Computed values

CuAu-type In₀.₅Ga₀.₅As, nearest-neighbor Sn_In–v_In pair, In and Ga in alternate (001) planes (the real alloy is mostly random), charge -2
functional: r2SCAN meta-GGA
remark: such values missed their lab check; one k-point can split like atoms by about 0.3 eV
initial-state ΔBE(As 3d) vs. defect-free crystal (single atom at r = 1.4 Å from defect center): -0.48 eV
As 3d core-electron binding energy shift ΔCEBE referenced to defect-free bulk (initial-state model, mean of 2 atoms at a distance of 3.0 Å from the defect centre): -0.89 eV
As 3d core-electron binding energy shift ΔCEBE referenced to defect-free bulk (initial-state model, mean of 2 atoms at a distance of 3.4 Å from the defect centre): -0.10 eV
initial-state ΔBE(As 3d) vs. defect-free crystal (single atom at r = 4.0 Å from defect center): -0.91 eV
initial-state ΔBE(As 3d) vs. defect-free crystal (single atom at r = 4.5 Å from defect center): 0.02 eV